{"compound": "CdO", "space_group": "P63mc", "system": "neutral Cd interstitial, 32-atom cell, O-rich", "method": "r2SCAN+D3(BJ)", "remark": "doubtful: it includes the strain energy of another functional's geometry", "formation energy [eV]": 4.06}
{"compound": "monoclinic GeI2Sr4Te", "space_group": "P2/m", "system": "neutral I self-interstitial, 32-atom cell, from the pure elements", "method": "PBEsol", "formation energy [eV]": -1.20}
{"compound": "SrCu2Al3", "space_group": "Cmcm", "system": "neutral Cu interstitial, 24-atom cell, from the pure elements", "method": "PET-OMat-S (machine-learned potential)", "formation energy [eV]": 1.43}
{"compound": "tetragonal AlCa2Rh3Si4", "space_group": "P-4m2", "system": "neutral vacant Ca site, 30-atom cell, from the pure elements", "method": "HSE06", "remark": "doubtful: it includes the strain energy of another functional's geometry", "formation energy [eV]": 3.60}